Computed values

| Compound | System | Functional | Remark | Result |
|---|---|---|---|---|
| O vacancy with extra Cl near the Si(001)/SiO2 interface, model 2 | 0.8 Å into the Si from interface 1 | hybrid DFT (HSE06) | one site in one model; the passivant doesn't stay bonded at the defect; its rebonding leaves an atom further out short of a bond; its depth differs with its charge | net spin magnetic moment in charge state 0 1 μB; Cl–Si bond length, the shortest bond of the Cl atom, in charge state 0 2.029 Å; intrinsic atomic orbital (IAO) partial charge of Cl in charge state 0 -0.28 e; largest Hirshfeld atomic magnetic moment, on Si, in charge state 0 0.59 μB |
| amorphous oxide of In and Ga in the atomic ratio 3:1 | In atom (bonded to 4 O; 3.60 Å from the defect) at an O vacancy holding one H (charge -1; as H on metal; the missing O was bonded to 3 In and 1 Ga; nearest metals In at 2.1 Å, In at 2.2 Å, Ga at 2.5 Å, In at 2.7 Å and In at 3.6 Å) | DFT (r2SCAN) | such values missed their lab check, which had only other elements; a learned potential made the glass; it may ionize in a larger cell; metals trap two of the electrons, and in HSE06 such forms are almost never as stable as charge +1 | ¹¹⁵In C_Q 227 MHz; asymmetry parameter η of the electric field gradient tensor 0.48 |